DFT results

transition-state theory on optB88-vdW//r2SCAN+rVV10 predicts that the reaction O-H* + SnCl4 → O-SnCl3* + HCl on amorphous SiO2 with 4.1 OH per nm² (1.45 nm² cell, gas at 10 Pa) (remark: r2SCAN+rVV10 missed its lab check on sticking probabilities; a lower path may exist; one patch of a glass that a learned potential made; the slab has a lower form) has an Arrhenius activation energy at 250 °C, relative to the adsorbed state of 0.74 eV, a log10 of the forward rate constant from the adsorbed state (s⁻¹) at 250 °C of 4.7, a base-10 logarithm of the reverse rate coefficient in s⁻¹ at 250 °C of 10.8 and a log10 of the reactive sticking probability at 250 °C of -4.2.